Simulation summary

PET-OMAD-S (machine-learned potential) run on Cu3CTe (Pmmm) finished: atomic volume = 14.8 Å³/atom
DFT (PBEsol) run on monoclinic Bi4ClO4P (C2/m, no. 12) finished: atomic volume = 18.2 Å³/atom